Calculated properties

HfTiN2 [P4/mmm], (110) surface, 6.6 Å film by RPBE -> calculated electronic band gap 0.00 eV
ordered Si<sub>0.75</sub>Ge<sub>0.25</sub>O<sub>2</sub> [P3] by PBEsol -> E<sub>f</sub> -2.45 eV/atom
AgPdMg<sub>2</sub> [P4/mmm], Pb substitutional on Ag (Pb<sub>Ag</sub>), 1 in 8 by vdW-DF2 (remark: doubtful: it includes the strain energy of another functional's geometry) -> substitutional energy 0.93 eV
TiHfAs<sub>2</sub>Br<sub>2</sub> [Pm] by MACE-MPA-0+D3(BJ) (machine-learned potential) (remark: without LO-TO splitting) -> ω<sub>max</sub>(Γ) 233 cm^-1
ReMoNbS<sub>6</sub> [Cm] by PBE0 -> calculated minimum direct band gap 2.256 eV
rhombohedral aluminum carbide, neutral antisite C on the Al sublattice (C<sub>Al</sub>) (4-fold site), under -1.5% of biaxial strain in the (0001) plane, 28-atom cell by HSE06 -> calculated E<sub>gap</sub> (HOMO-LUMO) 0.304 eV, maximum site-projected spin moment 0.305 μ_B
ordered Hg<sub>0.5</sub>Zn<sub>0.5</sub>Se [P6<sub>3</sub>mc], (10-10)-oriented surface, 7.2 Å film by r²SCAN+D3(BJ) -> calculated minimum direct band gap 1.008 eV
Bi<sub>2</sub>Sb<sub>2</sub>S<sub>3</sub>Te<sub>3</sub>, neutral missing Te atom (v<sub>Te</sub>) (site 1 of 3) in a sheet, 20-atom cell by PBE -> z<sub>max</sub> − z<sub>min</sub> of the atomic positions 7.479 Å, average nearest-neighbor outward relaxation at the defect site -0.124 Å, largest atomic shift in the host crystal 0.591 Å
Y₂Ga₂AlInN₆ [P1, No. 1], neutral N vacancy (V_{N}) (site 4 of 6), 36-site supercell by r2SCAN -> net spin magnetic moment per cell 1 μ_B, maximum site-projected spin moment 0.084 μ_B
Ag<sub>3</sub>Sb [Pmm2] by LDA -> mean density of states in a window of roughly ±0.4 eV centred on E<sub>F</sub> 0.272 states/eV per atom
AlIn<sub>5</sub>N<sub>6</sub> [P3m1], neutral missing In atom (v<sub>In</sub>) (site 2 of 5), 36-atom cell by LAK -> net spin magnetic moment per cell 3 μ_B, maximum site-projected spin moment 0.580 μ_B
GeSb<sub>2</sub>Te<sub>4</sub> (GST124) [R3m], isolated sheet, 1 layer by LDA (remark: doubtful) -> electron affinity χ 4.42 eV
BaLa2HfO6, (001) film, about 9 Å thick (on the ordered crystal's own axes) by r²SCAN+rVV10 -> VBM depth below vacuum 4.13 eV
thenardite (sodium sulfate) [Fddd], F substitutional on O (F<sub>O</sub>), 1 in 16 by SevenNet-0 (machine-learned potential) -> substitutional energy 0.54 eV
Al<sub>4</sub>Ag<sub>3</sub> [I4/mmm] by EAM (force field) -> bulk modulus B 91 GPa
Al<sub>2</sub>InAs<sub>3</sub> [C222], Ge substitutional on As (Ge<sub>As</sub>) (next to 3 Al and 1 In), 1 in 12 by LDA -> calculated maximum gap around the Fermi energy 0.845 eV, calculated E<sub>gap</sub> (HOMO-LUMO) 0.000 eV